{"compound": "TaNbNi6", "space_group": "Cmmm", "method": "r2SCAN meta-GGA", "volume [Å³ per atom]": 12}
{"compound": "orthorhombic TaNb2Mo2Si10 (tantalum niobium molybdenum silicide)", "space_group": "Fmmm, no. 69", "method": "HSE06 hybrid DFT", "density of states within about 0.4 eV of the Fermi level [states/eV per atom]": 0.233}